Formula  Space group  Theory  Result
Al5Sb3Te3  Cm, no. 8  DFT (r2SCAN)  largest coupling of a longitudinal thickness vibration 0.2 %; largest longitudinal piezoelectric strain coefficient 1.4 pC/N; largest longitudinal piezoelectric stress coefficient 0.12 C/m²; largest transverse coefficient e31,f of a clamped film 0.04 C/m²; largest longitudinal piezoelectric voltage coefficient 14.8 mV m/N; largest harvesting figure e31,f²/ε 0.0 GPa
Na2FeAlSi4O12  C2, no. 5  r²SCAN+U, with HSE06's ε∞  largest coupling of a longitudinal thickness vibration 0.0 %; largest longitudinal piezoelectric voltage coefficient 7.3 mV m/N; largest harvesting figure e31,f²/ε 0.3 GPa; largest coupling of a shear thickness vibration 0.1 %